First-principles data

With DFT (PBE), we obtain for Lu2CuSi3 (Fmmm) a total magnetic moment per atom of 0.00 μB per atom.
Calculations on CoFeVO₅ (C2/c) with r2SCAN+U yield a total magnetic moment per atom of 0.00 μB per atom.